Simulation summary

Within r2SCAN+rVV10, monoclinic AgZnInSe$_{3}$ (space group Cm) is found to have an average frequency weighted by the Ag partial VDOS of 76 cm⁻¹, an average frequency weighted by the Zn partial VDOS of 141 cm⁻¹, an average frequency weighted by the In partial VDOS of 124 cm⁻¹ and an average frequency weighted by the Se partial VDOS of 152 cm⁻¹.